Computed values

1. MgF2 (110), ligand transfer F* + Si(CH3)4 → CH3* + SiF(CH3)3, which hands CH3 to a top Mg atom (originally bonded to 5 F), in-plane supercell area: 1.58 nm2: r2SCAN+rVV10 (remark: the ligand ends on another atom) C-Mg distance in the product between the atoms that were meant to bond 3.77 Å